Simulation summary

PBEsol predicts that Co4PtNi [P-6m2, hexagonal] has a polycrystalline shear wave velocity of 3.142 km/s and a θD from the mean sound velocity of 462.9 K.
PBEsol0 gives Rb3ErV2O8 [P-3m1] (remark: not the ground state) a magnetization M of 0.2 Bohr magnetons per atom.
PBEsol+DMFT predicts that Mn2Co2Ni3 [Cmmm] (remark: not the ground state) has a largest local d moment surviving at long times in the paramagnet of 3.373 μB and a maximum instantaneous local moment of a d shell of 3.569 μB.
BLYP predicts that ordered W0.5Mo0.5Pt [Cmmm, orthorhombic] has a formation enthalpy of -0.2 eV atom⁻¹.